Simulation summary

orthorhombic S2Si (space group Ibam) by HSE06@PBE → calculated band gap Eg 3.70 eV
rhombohedral AsP3 (space group R-3m) by r2SCAN+D3(BJ) → calculated band gap Eg 0.00 eV
monoclinic ordered MgBr1.5Cl0.5 (space group Cm) by HSE06@PBE → calculated band gap Eg 5.78 eV
rock-salt NNd by HSE06+D3(BJ) → calculated band gap Eg 0.45 eV
orthorhombic Ge2Si(001) slab (space group Cmcm), slab thickness 6.6 Å, H-passivated by GGA-PBE → calculated band gap Eg 0.80 eV
vacancy-ordered double perovskite Cs2I6Sn(111) slab, 20.0 Å slab by GGA-PBEsol (remark: doubtful: the gap is so narrow that the bands may be crossed or inverted) → calculated band gap Eg 0.13 eV
trigonal Al2As3Ga(11-20) slab (space group P3m1), 8.0 Å slab by HSE06@PBE → calculated band gap Eg 1.71 eV
AuIn, (110) thin film, ~8 Å thick, outermost Au replaced by Ag by GGA-PBEsol → calculated band gap Eg 0.00 eV